According to LDA, intermetallic Ba6CaMg in I4/mmm, #139 has a DOS near EF (about ±0.2 eV) of 1.225 states/eV per atom.
According to LDA, a neutral Zn-on-Cd antisite (ZnCd) (site 3 of 6) in Cd6Zn2SSe7 in P3m1, #156 (48-atom cell, from the pure elements) (remark: doubtful: it includes the strain energy of another functional's geometry) has an energy of formation of -0.02 eV.
According to PBEsol, the zirconium germanide Zr5Ge3 in Fmmm, #69 has a DOS near EF (about ±0.4 eV) of 0.896 states/eV per atom.
According to r²SCAN+rVV10, intermetallic FePt2Ni2 in R3m, #160 has a magnetization M of 1.04 Bohr magnetons per atom.
At the PBEsol level, a Ge atom occupying a Ta lattice site (GeTa) in ditantalum nitride in P-31m, #162 (5.56% Ge) shows a DOS near EF (about ±0.4 eV) of 0.354 states/eV per atom.
At the PBEsol level, the intermetallic CaAuAgIn(110) surface in F-43m, #216 (9.8 Å film) shows a surface energy of 0.75 J m⁻².
According to HSE06, N substituting for O (next to 1 Mg and 2 Ni) in Mg2Ni3O8 in C2/m (1 in 16) (remark: doubtful: it includes the strain energy of another functional's geometry) has a substitutional energy of 3.45 eV.
According to HSE12s, the intermetallic TiNi2Cu(100) surface in Pmmn, #59 (8.3 Å film) (remark: doubtful: it includes the strain energy of another functional's geometry) has a surface energy of 1.99 J m⁻².
At the HSEsol level, the Pb3Sn2SSe4(100) surface in I4/mmm, #139 (4.2 Å film) (remark: doubtful: it includes the strain energy of another functional's geometry) shows a surface energy of 0.21 J m⁻².
At the AM05 level, the intermetallic Mg6AuGa(100) surface in I4/mmm, #139 (12.3 Å film) shows a DOS near EF (about ±0.2 eV) of 0.354 states/eV per atom.
According to OFR2, a Nb atom occupying a Hf lattice site (Nb_{Hf}) (12-fold site) in hafnium vanadium arsenide Hf6VAs2 in P31m, #157 (1 in 18) (remark: doubtful: it includes the strain energy of another functional's geometry) has a substitutional energy of -0.04 eV.
According to WC, a Bi atom occupying a W lattice site (BiW) in tungsten digermanide in I4/mmm, #139 (1 in 9) has a DOS near EF (about ±0.4 eV) of 0.306 states/eV per atom.
According to SOGGA, intermetallic Ca3Cu2Ga9 in C2/m, #12 has a DOS near EF (about ±0.4 eV) of 0.265 states/eV per atom.
According to LDA, a Ni atom occupying a Fe lattice site (NiFe) in iron boride Fe2B3 in P63/mmc, #194 (25% Ni) has a DOS near EF (about ±0.4 eV) of 0.413 states/eV per atom.
According to r²SCAN, intermetallic Sc2PtSn in P4/mmm, #123 has a calculated energy band gap of 0.00 eV.
According to r²SCAN, a (110) slab of sodium gold carbide NaAuC2 in P4/mmm, #123 (13.1 Å film) has an E_vac − E_VBM of 5.56 eV.
According to LDA, beta-sodium disulfide in P63/mmc, #194 has a G_VRH of 17.06 GPa, a VRH-averaged elastic modulus E of 43.50 GPa, an elastic tensor component C11 of 60.02 GPa, an elastic tensor component C12 of 30.15 GPa, an elastic tensor component C13 of 14.14 GPa and an elastic tensor component C33 of 55.85 GPa.
At the LDA level, the cesium potassium nickel oxide CsK3NiO4 in Cm, #8 (remark: doubtful: it includes the strain energy of another functional's geometry) shows a mixing energy relative to Cs4NiO4 and K4NiO4 in the C2/m structure of 11.21 meV atom⁻¹.
According to PBEsol, the Cu2GeSe2Te(010) surface in Imm2, #44 (11.9 Å film) has a surface energy of 0.37 J m⁻².
At the B1WC level, the cesium sodium tantalum sulfide CsNa2TaS4 in I-42m, #121 shows a calculated energy band gap of 3.63 eV.
According to LDA, a Sn atom occupying a Si lattice site (SnSi) in Mn5Si3-type Y5Si3 (1 in 12) has a DOS near EF (about ±0.4 eV) of 0.686 states/eV per atom.
At the PBEsol level, a (10-10)-oriented slab of barium yttrium sulfide Ba2YS3 (about 14 Å thick (on the ordered crystal's own axes), with Pb for the outermost Ba) shows a mean nearest-neighbour (NN) spacing of 2.833 Å, a separation of the outermost nuclei along the surface normal of 12.71 Å and a dNN between a substituted site and the rest of the film of 2.755 Å.
According to r²SCAN, CaAlF6 in Fm-3m has a lattice parameter a of 8.077 Å.
According to r²SCAN+D3(BJ), a two-dimensional (2D) nanosheet of LaHCl2 in R3m, #160 (1 layer) has an EA of 3.20 eV.
At the PBEsol level, a (100) slab of magnesium manganese selenide Mg2MnSe3 in Imm2, #44 (4.2 Å film) (remark: not the ground state) shows a magnetization M of 0.83 Bohr magnetons per atom.
According to PBEsol, intermetallic MoPtPdNi in P4mm, #99 has a bulk modulus B0 of 250 GPa.
At the HSE06 level, a neutral Zn vacancy in Zn2Si3O8 in C2/m (26-atom cell) shows a calculated electronic gap between occupied and empty levels of 0.342 eV and a largest local magnetic moment (spin contribution) of 0.523 μB.
At the r²SCAN level, the manganese beryllium telluride Mn5BeTe6 in Cm, #8 (remark: not the ground state) shows a cell volume per atom of 30.5 A^3/atom.
At the WC level, the intermetallic Co4NiCu2(11-20) surface in R3m, #160 (6.1 Å film) (remark: doubtful: it includes the strain energy of another functional's geometry) shows a surface energy of 2.83 J m⁻².
According to HSE12s, a neutral Mn vacancy in MnAu2Al in P4/mmm (32-atom cell) (remark: not the ground state) has a DOS near EF (about ±0.4 eV) of 0.281 states/eV per atom, a spin polarization near EF of -18.56 %, a total spin magnetic moment of the cell of 31.71 μB and a largest local magnetic moment (spin contribution) of 4.594 μB.
At the HISS+SOC level, the (11-20) surface of RbZnP in P-6m2 (10.1 Å film) shows a calculated energy band gap of 2.05 eV.
At the MS-PBEl level, intermetallic LaPdSn in Pnma, #62 shows a DOS near EF (about ±0.4 eV) of 0.672 states/eV per atom.